DFT results

Task: estimate the PBEsol result for orthorhombic FrCs3Br4 in Cmmm, no. 65.
Answer: bulk modulus 13 GPa

Task: estimate the HSE06 result for monoclinic RbLiCd3O4 in Cm, no. 8 (+0.5% uniaxial strain along [010]).
Answer: maximum distance from Li to its first-shell neighbors 2.113 angstrom and average lateral strain -0.169 %